DFT results

Task: estimate the r²SCAN result for Se_O in monoclinic Ga2O3 (threefold-coordinated O site with two octahedral Ga neighbors, charge state +2, Se relaxed off-site).
Answer: on-site spring constant k_min of selenium in the most compliant direction 10.7 eV/Å², middle eigenvalue of the on-site force-constant matrix of Se 19.6 eV/Å² and on-site spring constant k_max of selenium in the direction of greatest stiffness 20.5 eV/Å²